Calculated properties

formula	case	method	remark	closest Pd-Ti separation at the solute atom [angstrom]	closest Pd-Mo separation at the solute atom [angstrom]	closest Pd-N separation at the solute atom [angstrom]	q_Bader of the Pd solute [e]	Hirshfeld spin moment of the Pd solute [μ_B]	Voronoi cell volume of the Pd solute [Å³]
Pd segregant at the Ti-terminated Mo(110)/TiN(111) coincidence interface	site of lowest segregation energy, one solute atom per 0.98 nm², near-coincidence match of 14:13 surface cells, in-plane rotation 0.8°, misfit accommodated by straining TiN 0.2% and -2.7%	DFT (r2SCAN)	an idealized interface, with no sites tried inside the TiN	2.65	2.74	3.46	-1.14	0.00	16.6